According to r²SCAN+rVV10, the Wulff shape of rock salt (Fm-3m) GaN (bare, built from the faces (100), (110)) (remark: not checked against measurements) has a (100) surface area fraction of 100 % and a (110) surface area fraction of 0.0 %.